DFT results

Formula  Symmetry  Theory  Bulk modulus K [GPa]
MgSc2SnN4  I-42m  PET-OMat-S+D3(BJ) (machine-learned potential)  131